| Compound | System | Method | Remark | Reaction energy for uptake of the ligand [eV] |
|---|---|---|---|---|
| fluorinated rutile SnO2(110), with 9.3 F per nm² | reaction Sn(SCH3)* + F* + CH3SH(g) → Sn(SCH3)2* + HF(g) at a top Sn atom (originally bonded to 5 O and 1 F), 1.29 nm² cell | r2SCAN+rVV10 | not checked against measurements; a state may be metastable; a structure isn't fully relaxed; its electronic state is in doubt; sensitive to the slab's thickness | 2.13 |
| clean monoclinic ZrO₂(1̄11) surface | reaction Zr(dmae)* + Hdmae(g) → Zr(dmae)2* + H* (on O) (dmae = 2-dimethylaminoethoxide) at a top Zr atom (originally bonded to 6 O), cell area 1.33 nm² | RPBE//r2SCAN+rVV10 | not checked against measurements; a state may be metastable; crowded by its periodic images | 0.36 |
| (100) surface of β-ZrF₄ with one ZrF₄ unit added | reaction Zr(dmae)2* + F* + Hdmae(g) → Zr(dmae)3* + HF(g) (dmae = 2-dimethylaminoethoxide) at the added Zr atom (originally bonded to 6 F), cell area 1.54 nm² | r2SCAN+rVV10 | not checked against measurements | -0.20 |
| MnCl₂(101̄4) surface | reaction Mn* + SMe2(g) → Mn(SMe2)* at a top Mn atom (originally bonded to 5 Cl), cell area 1.58 nm² | RPBE//r2SCAN+rVV10 | not checked against measurements | -0.29 |
| ZnF2(110) with one added ZnF2 unit | reaction Zn* + TMEDA(g) → Zn(TMEDA)* (TMEDA = tetramethylethylenediamine) at the added Zn atom (originally bonded to 5 F), 1.65 nm² cell | RPBE//r2SCAN+rVV10 | not checked against measurements | -1.71 |
| a-SiO₂, 1.4 free OH per square nanometre | reaction Si(OCH3)* + CH3OH(g) → Si(OCH3)2* + H* (on O) at a top Si atom (originally bonded to 4 O), cell area 1.45 nm² | RPBE//r2SCAN+rVV10 | not checked against measurements; a state may be metastable; another Si also takes a fifth neighbour, which the equation doesn't show; one patch of a glass that a learned potential made; the site is in a strained three-membered ring; the surface is metastable, as it has a lower form | -0.50 |
| HfF₄(100) surface | reaction Hf* + F* + H2O(g) → Hf(OH)* + HF(g) at a top Hf atom (originally bonded to 6 F), cell area 1.52 nm² | HSE06-D3(BJ)//r2SCAN+rVV10 | not checked against measurements | 0.15 |
| clean Y₂O₃(111) surface of the bixbyite phase | reaction YCl3* + pyridine(g) → YCl3(py)* (py = pyridine) at a top Y atom (originally bonded to 5 O), cell area 1.94 nm² | r2SCAN+rVV10 | not checked against measurements; a state may be metastable | -0.41 |
| bare β-Ga2O3(010) | reaction Ga(SCH3)* + CH3SH(g) → Ga(SCH3)2* + H* (on O) at a top Ga atom (originally bonded to 3 O), 1.37 nm² cell | rev-vdW-DF2//r2SCAN+rVV10 | not checked against measurements; a state may be metastable; the surface is metastable, as it has a lower form | -2.37 |
| sixfold-coordinated site on ScF₃(100) | reaction Sc(NMe2)* + F* + HNMe2(g) → Sc(NMe2)2* + HF(g) at a top Sc atom (originally bonded to 6 F), cell area 1.62 nm² | rev-vdW-DF2//r2SCAN+rVV10 | not checked against measurements; a state may be metastable | 1.37 |
| chlorinated monoclinic HfO2(-111), with 9.2 Cl per nm² | reaction Hf(CH3COO)2* + Cl* + CH3COOH(g) → Hf(CH3COO)3* + HCl(g) at a top Hf atom (originally bonded to 4 O and 3 Cl), 1.31 nm² cell | r2SCAN+rVV10 | not checked against measurements; includes the strain of a crowded layer; may include a rearrangement of the surface | -0.78 |
| CuCl₂(001) surface | reaction Cu(SCH3)* + Cl* + CH3SH(g) → Cu(SCH3)2* + HCl(g) at a top Cu atom (originally bonded to 4 Cl), cell area 1.67 nm² | r2SCAN+rVV10 | not checked against measurements; a lower magnetic state may exist | -0.22 |